Crystal; System; Theory; Remark; Infrared band strength per cell for out-of-plane polarisation [km/mol]
amorphous SiO2 with 4.1 OH/nm²; "band of the Si-O stretch of O bonded to Hf and Si (mixed with the Si-O stretch of OH bonded to Si; motion of the slab's own bonds; one mode per cell) at the reacting site before the step O-H* + O-Hf(C5H5)(NMe2)2* → (O)2Hf(C5H5)(NMe2)* + HNMe2 (earlier: HfCp(NMe2)3 binds at O-H and loses NMe2 as HNMe2), 1.5 nm² cell"; rev-vdW-DF2; "not checked against measurements; one small patch, and a learned potential made the glass"; 41
otherwise H-terminated Si(110); band of the Si-H stretch of SiH bonded to three Si (2 modes per cell) at the reacting site before the step SiH2Cl2(g) → SiHCl2* + H* (at two bonded surface atoms (bare Si and bare Si)), 1.3 nm² cell; r2SCAN+rVV10; "not checked against measurements; this method's intensities are noisy on Si and Ge, and weak ones by twofold or more"; 21